compound & space group & case & theory & remark & first (lowest) phonon-scattering resonance frequency, from phase shifts, whether sharp or broad [THz] \\
\hline
cubic BAs & - & substitutional zinc impurity at the boron site, charge -1 & r2SCAN + T-matrix & not checked against measurements & 3.6 \\
beta-Si3N4 & P63/m & interstitial As, charge +2, 1 unpaired electron & PBEsol (partly with r2SCAN force constants) + T-matrix & not checked against measurements; the defect's scattering is probably a little low; a charged defect's resonance can depend on the cell's size; leaves out scattering by the defect's spin or reorientation; this method makes the pure crystal's conductivity far too high; rough, as an atom is too loosely held to be harmonic & 1.6 \\
β-Ga2O3 & #12 & substitutional beryllium impurity at the gallium site, tetrahedral Ga site, charge +1 & r2SCAN + T-matrix & not checked against measurements; the defect's scattering is probably a little low; a charged defect's resonance can depend on the cell's size & 2.8 \\
ZnTe & - & substitutional aluminum impurity at the zinc site, charge +1 & r2SCAN + T-matrix & not checked against measurements; the defect's scattering is probably a little low; a charged defect's resonance can depend on the cell's size & 2.4 \\
Si & - & magnesium at an interstitial site, charge +2 & PBEsol (partly with r2SCAN force constants) + T-matrix & not checked against measurements & 6.6 \\
corundum (Al2O3) & - & manganese at an interstitial site, charge +3, 2 unpaired electrons & r2SCAN + T-matrix & not checked against measurements; the defect's scattering is probably a little low; a charged defect's resonance can depend on the cell's size; leaves out scattering by the defect's spin or reorientation & 6.5 \\
GaN & - & substitutional lithium impurity at the gallium site, neutral, 2 unpaired electrons & HSE06 (partly with r2SCAN force constants) + T-matrix & not checked against measurements; leaves out scattering by the defect's spin or reorientation; the change in the bonds probably reaches beyond the atoms calculated; from a small supercell, whose images affect the defect strongly; rough, as its distortion may be an artifact of one k-point & 8.0 \\
wurtzite AlN & P63mc & As on N's site, charge +1, 1 unpaired electron & r2SCAN + T-matrix & not checked against measurements; the defect's scattering is probably a little low; a charged defect's resonance can depend on the cell's size; leaves out scattering by the defect's spin or reorientation & 3.5 \\
wurtzite ZnO & P63mc & C on Zn's site, charge +2, C relaxed off the site & HSE06 (partly with r2SCAN force constants) + T-matrix & not checked against measurements; the defect's scattering is probably a little low; a charged defect's resonance can depend on the cell's size; rough, as an atom is too loosely held to be harmonic & 1.2 \\
BN & F-43m & Cu on B's site, charge -1, 1 unpaired electron & r2SCAN + T-matrix & not checked against measurements; the defect's scattering is probably a little low; a charged defect's resonance can depend on the cell's size; leaves out scattering by the defect's spin or reorientation; rough, as its electronic state depends on the k-points; the force constants are rough & 4.9 \\
zinc-blende SiC & - & substitutional tin impurity at the carbon site, charge +2, 2 unpaired electrons & r2SCAN + T-matrix & not checked against measurements; the defect's scattering is probably a little low; a charged defect's resonance can depend on the cell's size; leaves out scattering by the defect's spin or reorientation; rough, as its electronic state depends on the k-points & 3.3 \\
zinc-blende BP & - & substitutional fluorine impurity at the phosphorus site, neutral, F relaxed off the site & HSE06 (partly with r2SCAN force constants) + T-matrix & not checked against measurements; from a small supercell, whose images affect the defect strongly & 4.1 \\